Calculated properties

According to LDA, trigonal RaPbSO<sub>6</sub> [P312, No. 149] (remark: without LO-TO splitting) has a highest phonon wavenumber at q = 0 (without LO–TO splitting) of 713 cm-1. At the PBEsol level, trigonal TaCrC [P3m1, No. 156] (+1.5% biaxial strain in the (11-20) plane) (remark: without LO-TO splitting) shows a highest phonon wavenumber at q = 0 (without LO–TO splitting) of 682 cm-1. According to HSE06+D3(BJ), trigonal Ga<sub>6</sub>Se<sub>5</sub>S [P3m1, No. 156] (+2.4% uniaxial strain along [1-100], other dimensions held) (remark: without LO-TO splitting) has a highest phonon wavenumber at q = 0 (without LO–TO splitting) of 332 cm-1. At the LDA level, orthorhombic La<sub>2</sub>OS<sub>2</sub> [Ibam, No. 72] (remark: without LO-TO splitting) shows a highest phonon wavenumber at q = 0 (without LO–TO splitting) of 492 cm-1. At the PBEsol level, orthorhombic Ba<sub>2</sub>Cd<sub>2</sub>In [Immm, No. 71] (remark: without LO-TO splitting) shows a highest phonon wavenumber at q = 0 (without LO–TO splitting) of 128 cm-1. According to r²SCAN+D3(BJ)-ATM, orthorhombic Lu<sub>2</sub>InGaN<sub>4</sub> [Amm2, No. 38] (remark: without LO-TO splitting) has a highest phonon wavenumber at q = 0 (without LO–TO splitting) of 622 cm-1. At the PBEsol level, MoPt2 [Immm] (-3% uniaxial strain along [010]) (remark: without LO-TO splitting) shows a highest phonon wavenumber at q = 0 (without LO–TO splitting) of 195 cm-1. At the PBEsol level, orthorhombic La<sub>2</sub>Br<sub>4</sub>ICl [Amm2, No. 38] (remark: without LO-TO splitting) shows a highest phonon wavenumber at q = 0 (without LO–TO splitting) of 216 cm-1.